| crystal | symmetry | case | theory | lowest optical phonon at the zone centre (negative if imaginary) [cm⁻¹] |
|---|---|---|---|---|
| C<sub>18</sub>H<sub>10</sub>Cl<sub>2</sub>N<sub>2</sub>O<sub>4</sub> | P2<sub>1</sub>/c, no. 14 | at 1.5 GPa | rVV10 | 45.15 |